HSE06 predicts that the (001) Zr<sub>3</sub>CoBi surface in P2<sub>1</sub>/m (13.9 Å slab) has a theoretical E<sub>g</sub> of 0.00 eV. HSE06 gives the (10-10) Pb<sub>2</sub>SnS<sub>2</sub>Te surface in P-3m1 (14.8 Å slab) a theoretical E<sub>g</sub> of 1.43 eV. HSE06 predicts that D023 MgAg<sub>3</sub> in I4/mmm has a theoretical E<sub>g</sub> of 0.00 eV. r2SCAN+rVV10 predicts that Tl<sub>2</sub>S<sub>2</sub>Te in Cmc2<sub>1</sub> has a theoretical E<sub>g</sub> of 0.56 eV.